Within MS0, the (11-20) intermetallic TaW4Mo surface (P-3m1, #164) (11.2 Å slab) is found to have an E_vac − E_F of 4.7 eV.
Within HSE06, the (110) intermetallic Hf3Zn2 surface (P4/mmm, #123) (4.6 Å slab) is found to have an E_vac − E_F of 4.2 eV.
The (10-10) surface of titanium zinc nitride (Ti3ZnN) (P63/mmc, #194) (14.7 Å slab) was studied in r2SCAN, where its E_vac − E_F equals 4.4 eV.
The (101) surface of Hf4TaN4 (I4/m) (11.4 Å film) was studied in N12, where its E_vac − E_F equals 3.0 eV.
the (110) intermetallic GaSn2Bi surface (I-42d, #122) (6.8 Å slab) was studied in WC, where its E_vac − E_F equals 4.2 eV.
Within r2SCAN+rVV10, the (010) surface of scandium nickel arsenide (Sc2NiAs) (Amm2, #38) (5.5 Å slab) is found to have an E_vac − E_F of 3.9 eV.
Within r2SCAN, the (100) intermetallic CrIr2Rh surface (I4/mmm, #139) (3.8 Å slab) (remark: doubtful: the result may owe much to the strain of another method's geometry) is found to have an E_vac − E_F of 5.0 eV.
the (10-10) intermetallic La3RhPt2Sn3 surface (P-62m, #189) (13.1 Å slab) was studied in HSE06, where its E_vac − E_F equals 2.7 eV.
Within PBEsol, the (100) intermetallic ScRuPtSn surface (I-4m2, #119) (4.3 Å slab) is found to have an E_vac − E_F of 3.7 eV.
the (110) rutile molybdenum(IV) oxide surface (13.1 Å slab) was studied in PBEsol (remark: doubtful), where its E_vac − E_F equals 4.2 eV. In the lab, MoO2 (P21/c) shows a work function of 5.9 eV (photoemission spectroscopy).
the (0001) intermetallic TaRh3 surface (P63/mmc, #194) (13.3 Å slab) was studied in HSE06, where its E_vac − E_F equals 4.8 eV.
The (110) surface of ZrAu2Ga (Fm-3m) (7.0 Å film) was studied in PBEsol, where its E_vac − E_F equals 4.5 eV.
The (110) surface of germanium ditelluride (GeTe2) (I-42d, #122) (6.2 Å slab) was studied in HSE12 (remark: doubtful), where its E_vac − E_F equals 4.9 eV.
the (001) Ti6C2O surface (P42/mnm, #136) (18.3 Å slab) was studied in r2SCAN, where its E_vac − E_F equals 3.2 eV.
Within PBEsol, a (010)-oriented slab of platinum boride (Pt2B) (≈8 Å thick, Pt → Pd substitution at the outermost Pt sites) is found to have an E_vac − E_F of 4.6 eV.
Within EV93, a (100)-oriented slab of intermetallic Zn2In3 (≈11 Å thick, In → Mg substitution at the outermost In sites) (remark: doubtful: the run may have ended in a false, metastable or unconverged electronic or spin state) is found to have an E_vac − E_F of 3.6 eV.